DFT results

Compound	Case	Functional	Remark	Result
diamond cubic Si	C–Zn defect pair (C_{Si}–Zn_{Si}), charge -1, Cs but nearly C3v symmetry, local vibrational mode: the highest of 3	RPBE at r2SCAN's lattice	-	harmonic mode frequency ω (64-site supercell, Brillouin zone sampled at one point) 640 1/cm
a-SiO2 with 4.1 surface OH sites per nm²	band of the bend of OH bonded to Si (mixed with the rock of CH2 bonded to C and N; rock of CH3 bonded to C; the 2nd highest in wavenumber of 3 such; 2 modes per cell) at the reacting site after the step O-H* + Hf(NEtMe)4 → O-Hf(NEtMe)3* + HNEtMe, in-plane cell area of 1.5 nm²	rev-vdW-DF2	such values missed their lab check in r2SCAN+rVV10; one small patch, and a learned potential made the glass; the product may have lower forms	harmonic band position averaged over modes with intensities as weights 1149 1/cm